Computed values

At the r2SCAN level, the recoil ejection of H from the surface of initially bare Ge(100), with buckled dimers (p(2×2)), then modified (added HF: 3.1 per nm²) (kick along the outward normal to the H atom, which has 1 H-Ge bond to the surface and lies 0.12 Å below the highest atom, 1.28 nm² cell at 0 K) shows a pre-kick H-Ge surface-attachment bond length of 1.54 Å and a Bader charge on the kicked H atom before the kick of -0.23 e.